First-principles data

Within r2SCAN meta-GGA, ZrCoH3 [Cmcm] (no spin) is found to have an average DOS within approximately ±0.2 eV of the Fermi level of 0.490 states/eV per atom and a total energy with respect to the ferromagnetically initialised solution of 154.7 meV per Co atom.